Simulation summary

compound; case; functional; remark; result
OH-terminated amorphous SiO2 (4.1 OH nm⁻²); "reaction O-H* + Ru(EtCp)2 → O-Ru(EtCp)* + EtCpH (Ru(EtCp)2 = bis(ethylcyclopentadienyl)ruthenium) at a full inhibitor layer of trimethoxy(phenyl)silane (bound by SiPh(OMe)3 + H* → SiC8H11O2* + CH4O; 2.1 per nm²), supercell area 1.45 nm², p_gas = 10 Pa"; transition-state theory on HSE06-D3(BJ)//r²SCAN+rVV10; "not checked against measurements; one patch of a glass that a learned potential made; the slab has a lower form; with estimated vibrations"; "lg(r_net / s⁻¹) per site, competing pathways excluded, T = 150 °C -33.6; lg(r_net / s⁻¹) per site, competing pathways excluded, T = 250 °C -27.8; lg(r_net / s⁻¹) per site, competing pathways excluded, T = 350 °C -23.8"
amorphous Al2O3 with 7.2 OH per nm²; "reaction O-H* + Mo(NtBu)2(NMe2)2 → O-Mo(NtBu)2(NMe2)* + HNMe2 (Mo(NtBu)2(NMe2)2 = bis(tert-butylimido)bis(dimethylamido)molybdenum) at a full inhibitor layer of butylphosphonic acid (bound by BuPO3H2 + OH* → PC4H10O3* + H2O; 5.4 per nm²), less one molecule per cell,, 1.11 nm² cell, gas at 10 Pa"; transition-state theory on optB88-vdW//r²SCAN+rVV10; "not checked against measurements; crowded by its periodic images; from a constrained structure, not a true saddle; one patch of a glass that a learned potential made; the final products' energy is unknown; the reference layer relaxed to a lower form; the slab has a lower form; with estimated vibrations"; "lg(r_net / s⁻¹) per site, competing pathways excluded, T = 150 °C -98.4; lg(r_net / s⁻¹) per site, competing pathways excluded, T = 250 °C -80.7; lg(r_net / s⁻¹) per site, competing pathways excluded, T = 350 °C -68.7"
clean molybdenum (110) surface; reaction SiH3(NiPr2) → SiH2(NiPr2)* + H* (SiH3(NiPr2) = (diisopropylamino)silane), supercell area 1.12 nm², p_gas = 10 Pa; transition-state theory on r²SCAN+rVV10; "this method missed its lab check on sticking probabilities; an upper limit; no saddle was found"; "lg(r_net / s⁻¹) per site, competing pathways excluded, T = 150 °C 4.3; lg(r_net / s⁻¹) per site, competing pathways excluded, T = 250 °C 4.3; lg(r_net / s⁻¹) per site, competing pathways excluded, T = 350 °C 4.3; lg(r_net / s⁻¹) per site, competing pathways excluded, T = 450 °C 4.2"
bare TiN(100); "reaction Ru(PhEt)(Et-chd) → Ru(PhEt)* + Et-chd* (Ru(PhEt)(Et-chd) = (1-ethyl-1,4-cyclohexadiene)(ethylbenzene)ruthenium) at a full inhibitor layer of acetic acid (bound by AcOH → C2H3O2* + ½ H2; 5.6 per nm²), 1.78 nm² cell, gas at 10 Pa"; transition-state theory on rev-vdW-DF2//r²SCAN+rVV10; "not checked against measurements; a structure isn't fully relaxed; from a constrained structure, not a true saddle; its electronic state is in doubt; the final products' energy is unknown; with estimated vibrations"; "lg(r_net / s⁻¹) per site, competing pathways excluded, T = 150 °C -59.6; lg(r_net / s⁻¹) per site, competing pathways excluded, T = 250 °C -48.4; lg(r_net / s⁻¹) per site, competing pathways excluded, T = 350 °C -40.9"